Calculated properties

| Formula | Case | Method | Remark | Result |
|---|---|---|---|---|
| α-cristobalite SiO2(101) surface with a single-silanol density of 4.9 nm⁻² | reaction O-H* + MoOCl4 → O-MoOCl3* + HCl (first ligand exchange), 1.63 nm² slab cell | r2SCAN+rVV10 | not checked against measurements | adsorption energy prior to reaction, negative for binding -0.94 eV; reaction energy from separated reactants to separated products -0.07 eV; ΔE_rxn from the separated reactants to the separated products, at the most favourable site found -0.33 eV; energy of reaction from isolated reactants to adsorbed products, before any product desorbs -0.79 eV; desorption energy of the gaseous product 0.72 eV |
| clean (110)-oriented NiAl surface | reaction Hf(NMe2)4 → C8H23HfN4* + H* (by C-H scission; Hf(NMe2)4 = tetrakis(dimethylamido)hafnium), surface cell area 0.92 nm², p = 10 Pa | transition-state theory on r2SCAN+rVV10 | this method missed its lab check on sticking probabilities; assumes that the H is carried off; crowded by its periodic images; with estimated vibrations | log10(net TOF / s⁻¹) at 150 °C, without competing reactions 3.5; log10(net TOF / s⁻¹) at 250 °C, without competing reactions 4.1; log10(net TOF / s⁻¹) at 350 °C, without competing reactions 4.0; log10(net TOF / s⁻¹) at 450 °C, without competing reactions 3.8 |
| TiN(111), with a full layer of O in the places of the next N, and H on one O in three | O atom (bonded to Ru, and to 2 Ti of the surface) of intact adsorbed RuO4, coverage 1.08 per nm² | RPBE ΔSCF on r2SCAN+rVV10 geometries | its lab check passed, but had no case like this; an idealized termination; partly dissociated, with a bond stretched by over 18%; a bond of the surface opens | O 1s BE (vs. EF, one-point calibration to experiment) 530.16 eV |
| amorphous indium zinc oxide with an atomic In:Zn ratio of 1:2 | In atom (with a share of the trapped electrons; neighbours O at 2.15, 2.16, 2.16, 2.33 and 2.37 Å; nearest metal Zn at 2.76 Å; 2.1 Å from the defect) at an O vacancy (charge 0; the missing O was bonded to 2 In and 2 Zn; nearest metals Zn at 1.7 Å, In at 1.8 Å, In at 2.1 Å, Zn at 2.9 Å and Zn at 3.5 Å) | HSE06 ΔSCF on r2SCAN geometries | not checked against measurements; a learned potential made the glass; it may ionize in a larger cell | In 3d core-level shift (CLS) from the mean In binding energy in the pristine film -0.27 eV |
| low-density a-InGaZnO4 model with ρ = 5.24 g·cm⁻³ | O atom (bonded to 1 In and 2 Zn at 1.85 to 2.12 Å), defect-free, melt-quenched sample 1 | LAK on r2SCAN geometries | such values missed their lab check; a learned potential made the glass | ¹⁷O QCC (C_Q) 3.97 MHz |
| clean beta-phase Si3N4(0001) substrate after NH3 adsorption | adsorbed without dissociation, 0.67/nm² | r2SCAN+rVV10 | the surface is metastable, as it has a lower form | energy cost of deforming the surface to its adsorbed geometry 0.39 eV; energy cost of distorting the adsorbate from its free geometry to its adsorbed geometry 0.08 eV; interaction energy (E_int) of the distorted fragments, adsorbate and surface -3.39 eV; non-local van der Waals contribution to the adsorption energy -0.15 eV; ΔZPE of adsorption 0.14 eV; largest harmonic wavenumber of the adsorbed species 3538 cm-1 |
| hydroxylated m-ZrO2(-111) with 4.5 bridging OH/nm² | bis(ethylcyclopentadienyl)ruthenium adsorbed on a full inhibitor layer of butylphosphonic acid (bound by BuPO3H2 + OH* → PC4H10O3* + H2O; 4.5 per nm²), lateral cell area: 1.33 nm² | transition-state theory on rev-vdW-DF2//r2SCAN+rVV10 | not checked against measurements; the reference layer relaxed to a lower form; with estimated vibrations | Arrhenius Ea for molecular desorption at 250 °C 0.59 eV; log10(k_des/s⁻¹) for molecular desorption at 150 °C 11.1; log10(k_des/s⁻¹) for molecular desorption at 250 °C 12.5 |
| anion-substituted WZ AlN ([P] = 2.08% of anions) | relaxed lattice, Al48PN47 simulation cell | HSE06 | the same calculation in r2SCAN+rVV10 missed its lab check | ε∞,⊥ 4.23; high-frequency dielectric constant parallel to the c axis 4.42 |